Simulation summary

- tetragonal Y2MgGa2 (P4/mbm): r2SCAN meta-GGA volume 23.3 Å³ per atom